At the PBEsol on HSE06 geometries level, Ta on Hf's site next to Y on Hf's site in monoclinic HfO2 (P21/c) (charge +1, spin 1/2, about C1 symmetry, nucleus: Hf with 7 O at 2.06 to 2.18 Å, 2.15 Å from the atom with the most spin) (remark: the isotropic part lacks core polarization) shows an isotropic ¹⁷⁷Hf hyperfine coupling a of -12.3 MHz and an axial ¹⁷⁷Hf hyperfine coupling b (A∥ = a + 2b) of 0.34 MHz.